[r2SCAN] Co6InN3 in Pmmm: magnetic moment per atom = 0.23 Bohr magnetons per atom
[r2SCAN+rVV10] ZrTaV₂Se₆ in P-3c1 (remark: the magnetic order is undecided): magnetic moment per atom = 0.05 Bohr magnetons per atom
[r2SCAN] MoMn₂Co₃B₃ in Pmma: magnetic moment per atom = 1.11 Bohr magnetons per atom
[r2SCAN] Sc2IrO5 in P1: magnetic moment per atom = 0.02 Bohr magnetons per atom
[r2SCAN] CaBi2O6 in P42/mnm: magnetic moment per atom = 0.00 Bohr magnetons per atom
[r2SCAN] Be₆Al₂O₉ in P-31m: magnetic moment per atom = 0.00 Bohr magnetons per atom
[r2SCAN] KMn2Zn2P3 in R-3m: magnetic moment per atom = 0.00 Bohr magnetons per atom
[r2SCAN+U] CoFe2In3AlO10 in R3m (remark: the magnetic order is undecided): magnetic moment per atom = 0.00 Bohr magnetons per atom
[r2SCAN+rVV10] Ta₃Ir₃Bi₂ in Cm: magnetic moment per atom = 0.00 Bohr magnetons per atom
[LDA] YPtGe in Pnma: magnetic moment per atom = 0.00 Bohr magnetons per atom
[r2SCAN] Ba₂MoSnAs₄ in P-1: magnetic moment per atom = 0.00 Bohr magnetons per atom
[r2SCAN+rVV10] Ag₃PtSbTe₄ in P6₃/mmc: magnetic moment per atom = 0.00 Bohr magnetons per atom
[HSE06] BaGe₂ in P4₃32: magnetic moment per atom = 0.00 Bohr magnetons per atom
[HSE06+D3] MoBr₃ in R-3c: magnetic moment per atom = 0.00 Bohr magnetons per atom
[r2SCAN] MgCoS₂ in I-42d: magnetic moment per atom = 0.00 Bohr magnetons per atom
[r2SCAN+rVV10] HfInBiSe in Cm: magnetic moment per atom = 0.01 Bohr magnetons per atom
[r2SCAN] Ba₂Co₅P₄ in C2/m: magnetic moment per atom = 0.00 Bohr magnetons per atom
[r2SCAN] Nd₄CuMn₃P₃O₄Te in P4/nmm (remark: 4f moments left out): magnetic moment per atom = 0.00 Bohr magnetons per atom
[r2SCAN] SrCaAu₂As₂ in Imm2: magnetic moment per atom = 0.00 Bohr magnetons per atom
[r2SCAN+U] SnV₂O₅ in Cmcm: magnetic moment per atom = 0.00 Bohr magnetons per atom
[r2SCAN+U] Al2W3O12 in Pbcn: magnetic moment per atom = 0.00 Bohr magnetons per atom
[r2SCAN+rVV10] Nb₂Ni₃P₄ in Pnma: magnetic moment per atom = 0.00 Bohr magnetons per atom
[r2SCAN+rVV10] Sn4PoSe3 in Pm-3m: magnetic moment per atom = 0.00 Bohr magnetons per atom
[r2SCAN] PdOs₂O₆ in Immm: magnetic moment per atom = 0.00 Bohr magnetons per atom